First-principles data

Calculations on a Zn atom (bonded to 4 O; to 5 O without the defect; 2.35 Å from the defect) at an O vacancy (charge +2; the missing O was bonded to 4 Zn; nearest metals Zn at 2.0 Å, Zn at 2.4 Å, Zn at 2.8 Å, Zn at 2.8 Å and Zn at 3.1 Å) in amorphous ternary oxide containing indium and zinc in a mole ratio of 1 to 2 with r²SCAN (remark: not checked against measurements; a learned potential made the glass; includes a lasting rearrangement of the glass; without the cell's charged background, about 0.2 eV higher per unit of positive charge; with the core hole its sign may differ) yield a ΔEB(Zn 1s, initial state) with respect to the pristine-film Zn average of 0.40 eV and a defect-induced initial-state shift in the Zn 1s binding energy of the same atom of 0.57 eV. With r²SCAN, we obtain for a Zn atom (bonded to 3 O; to 4 O without the defect; 2.53 Å from the defect) at an O vacancy with one H 2.3 Å away (charge -1; as H on metal; the missing O was bonded to 2 Ga and 1 Zn; the metals nearest to the vacant site are Ga at 1.6 Å, Ga at 1.8 Å, Zn at 2.5 Å, Zn at 2.9 Å and Zn at 3.3 Å) in amorphous ternary oxide containing gallium and zinc in a mole ratio of 1 to 5 (remark: not checked against measurements; a learned potential made the glass; metals trap two of the electrons, and in HSE06 such forms are almost never as stable as charge +1; without the cell's charged background, about 0.2 eV higher per unit of positive charge; with the core hole its sign may differ) a ΔEB(Zn 1s, initial state) with respect to the pristine-film Zn average of 0.80 eV and a defect-induced initial-state shift in the Zn 1s binding energy of the same atom of 0.88 eV. Calculations on a Zn atom (bonded to 4 O; 3.70 Å from the defect) at an O vacancy holding one H (charge +1; as H on metal; the missing O was bonded to 1 In and 3 Zn; nearest metals Zn at 2.0 Å, Zn at 2.1 Å, In at 2.4 Å, Zn at 2.8 Å and Zn at 3.4 Å) in amorphous ternary oxide containing indium and zinc in a mole ratio of 1 to 3 with r²SCAN (remark: not checked against measurements; a learned potential made the glass; without the cell's charged background, about 0.2 eV higher per unit of positive charge; with the core hole its sign may differ) yield a ΔEB(Zn 1s, initial state) with respect to the pristine-film Zn average of 0.09 eV and a defect-induced initial-state shift in the Zn 1s binding energy of the same atom of 0.15 eV. With r²SCAN, we obtain for a Zn atom (bonded to 4 O; 3.02 Å from the defect) at interstitial H (charge +1; as a hydroxyl; nearest metals Zn at 2.5 Å, Ga at 2.7 Å, In at 2.8 Å, Zn at 3.0 Å and Zn at 3.1 Å) in amorphous In-Ga-Zn oxide (In:Ga:Zn = 1:3:6) (remark: not checked against measurements; a learned potential made the glass; without the cell's charged background, about 0.2 eV higher per unit of positive charge; with the core hole its sign may differ) a ΔEB(Zn 1s, initial state) with respect to the pristine-film Zn average of 0.28 eV and a defect-induced initial-state shift in the Zn 1s binding energy of the same atom of -0.16 eV. Calculations on a Zn atom (bonded to 4 O; 3.78 Å from the defect) at an O vacancy (charge 0; the missing O was bonded to 4 Zn; nearest metals Zn at 1.7 Å, Zn at 1.8 Å, Zn at 2.0 Å, Zn at 3.1 Å and Zn at 3.3 Å) in amorphous ternary oxide containing gallium and zinc in a mole ratio of 1 to 2 with r²SCAN (remark: not checked against measurements; a learned potential made the glass; with the core hole its sign may differ) yield a ΔEB(Zn 1s, initial state) with respect to the pristine-film Zn average of -0.17 eV and a defect-induced initial-state shift in the Zn 1s binding energy of the same atom of 0.03 eV. Calculations on a Zn atom (bonded to 5 O; 3.99 Å from the defect) at an O vacancy (charge +2; the missing O was bonded to 2 Ga and 2 Zn; nearest metals Ga at 2.1 Å, Zn at 2.2 Å, Zn at 2.3 Å, Ga at 2.4 Å and In at 3.4 Å) in a-InGaZnO4 cooled at a rate of 3 × 10¹² K/s with r²SCAN (remark: not checked against measurements; a learned potential made the glass; without the cell's charged background, about 0.2 eV higher per unit of positive charge; with the core hole its sign may differ) yield a ΔEB(Zn 1s, initial state) with respect to the pristine-film Zn average of 0.13 eV and a defect-induced initial-state shift in the Zn 1s binding energy of the same atom of 0.28 eV.